Computed values

Formula  Space group  Functional  Electron effective mass [mₑ]
MgAs<sub>2</sub>O<sub>6</sub>  P-31m  EV93  0.41